Calculated properties

tetragonal TaMoN in P4/nmm, cadmium on the molybdenum site, 1-in-8 replacement by HSE06 => substitutional energy 3.31 eV
monoclinic ordered Ge0.8Si0.2 in Cm, neutral germanium vacancy (site 2 of 8), 50-atom host supercell by r²SCAN => average outward breathing displacement of the defect's nearest neighbours -0.282 Å, maximum displacement of a host atom from its unrelaxed position 0.365 Å
Pd8InSn2 in Immm, (001) surface, 18.2 Å film by r2SCAN+D3(BJ)-ATM => E_surf 1.63 J/m2
monoclinic ordered In0.875Ga0.125Se0.625S0.375 in Pm, freestanding sheet, layer number N = 1 by BEEF-vdW (remark: doubtful) => conduction band minimum below the vacuum level 4.56 eV
tetragonal Mg2YSi2 in P4/mmm, neutral silicon antisite on the magnesium site (site 2 of 2), 30-atom supercell, elemental reference states by LDA (remark: doubtful: it includes the strain energy of another functional's geometry) => energy of formation 1.03 eV
tetragonal Ag2ZnSnS4 in I-42m by r2SCAN0 => computed largest E_g near the Fermi energy 2.397 eV, computed E_LUMO − E_HOMO 2.397 eV
monoclinic Rb2MoO2S2 in C2/c, (001) slab, 8.4 Å thick film by optB88-vdW => computed smallest direct gap 2.562 eV
orthorhombic Ba2Lu2O5 in Ima2 by r²SCAN => unit cell dimension a 16.55 Å, lattice parameter b 6.312 Å, lattice constant c 6.132 Å
tetragonal BaNb7O9 in P4/mmm, cadmium on the niobium site (site 1 of 3), 1-in-14 replacement by PBEsol (remark: doubtful) => mean density of states in a window of roughly ±0.4 eV centred on E_F 0.252 states/eV per atom
tetragonal Co2PdNi2 in I4/mmm by HISS => computed electronic band gap 0.00 eV
SnSi4CGe4 in I-4m2 by HSE06 => mean density of states in a window of roughly ±0.4 eV centred on E_F 0.085 states/eV per atom
Cu2ZnSnS4 in I-42m, Be substituting for Zn, 1 in 4 by MACE-MPA-0 (machine-learned potential) => substitutional energy -0.27 eV
triclinic In3GaAl2AsSb5 in P1 by PBEsol => mean atomic volume 30.5 A^3/atom
hexagonal Ca3InO in P6_3/mmc, (11-20) slab, 13.7 Å thick film by HSE06 (remark: doubtful: it includes the strain energy of another functional's geometry) => E_surf 0.87 J/m2
orthorhombic Ru5Pt3 in Cmm2 by r²SCAN => unit cell dimension a 5.474 Å, lattice parameter b 8.743 Å, lattice constant c 4.735 Å
CsCl-type CoFe by r²SCAN => mean density of states in a window of roughly ±0.4 eV centred on E_F 0.411 states/eV per atom, spin polarisation of the electronic states near the Fermi level -35.82 %, maximum spin magnetic moment on a single atom 3.092 μ_B; vs experiment: ordered moment = 2.8 μB (for Fe, ordered alloy, approximate, neutron diffraction and magnetization)
monoclinic ordered PtS1.5Se0.5 in Cm, freestanding sheet, layer number N = 1 by rVV10 (remark: doubtful) => conduction band minimum below the vacuum level 4.97 eV
Au5Sn in R32, Y substituting for Au (next to 10 Au and 2 Sn), 1 in 20 by r²SCAN => mean density of states in a window of roughly ±0.4 eV centred on E_F 0.303 states/eV per atom
tetragonal AgInGeO4 in I-4, (100) slab, 13.5 Å thick film by SevenNet-l3i5 (machine-learned potential) => E_surf 0.65 J/m2
orthorhombic ordered BaSe0.25Te0.75 in Cmmm, neutral tellurium vacancy (site 2 of 2), 32-atom host supercell by DD-r2SCANH (remark: doubtful) => computed largest E_g near the Fermi energy 1.195 eV
trigonal SrGeV2O8 in P-3, neutral vanadium vacancy, 36-atom host supercell by r²SCAN => computed largest E_g near the Fermi energy 1.347 eV, computed E_LUMO − E_HOMO 1.347 eV
cubic Sc4Si3 in I-43d, arsenic on the silicon site, 1-in-12 replacement by r²SCAN => substitutional energy -1.46 eV
hexagonal Sc2Fe3Cu in P6_3/mmc, (10-10) slab, 4.2 Å thick film by PBEsol => mean density of states in a window of roughly ±0.2 eV centred on E_F 1.211 states/eV per atom, spin polarisation of the electronic states near the Fermi level -42.53 %, maximum spin magnetic moment on a single atom 2.340 μ_B
tetragonal LaRh2P2 in P4/nmm, neutral lanthanum vacancy, 40-atom supercell, elemental reference states by AM05 (remark: doubtful: it includes the strain energy of another functional's geometry) => energy of formation 5.27 eV
trigonal Co4NiCu in P3m1, (11-20) slab, 3.7 Å thick film by SOGGA => net magnetization 1.35 μ_B/atom
tetragonal YbZn11 in I4_1/amd, neutral ytterbium antisite on the zinc site (site 2 of 3), supercell of 24 atoms, under ytterbium-rich conditions by optPBE-vdW (remark: doubtful: it includes the strain energy of another functional's geometry) => energy of formation 1.57 eV
YAsS4 in P-1 by HLE17 => CBM effective mass 1.15 m_0
hexagonal Zr5Pb3Se in P6_3/mcm, neutral lead self-interstitial, 36-atom supercell, elemental reference states by PBEsol => energy of formation 6.02 eV
monoclinic InGa5Se2S4 in Cm by r2SCAN+D3(BJ) => hole conductivity effective mass (directional harmonic mean) 0.401 m_0
tetragonal Ge13C in I-4m2, antimony on the germanium site (site 4 of 7), 1-in-26 replacement by GFN1-xTB (tight binding) => mean density of states in a window of roughly ±0.4 eV centred on E_F 0.163 states/eV per atom
orthorhombic CaHfBr6 in Pmma by rVV10 => CBM effective mass 0.83 m_0
orthorhombic Ti3Rh in Cmcm, (001) slab, 17.5 Å thick film by vdW-DF3-opt1 => work function 4.36 eV